Calculated properties

Au in Fm-3m, Ge on Au's site by r²SCAN + defect scattering theory -> residual resistivity per atomic percent in the dilute limit 5.53 μΩ cm per at.%